Calculated properties

We ran HSE12s on a (10-10) slab of AlPd6La2 [P-3m1] (thickness t = 14.9 Å) and found that its work function φ is 3.15 eV.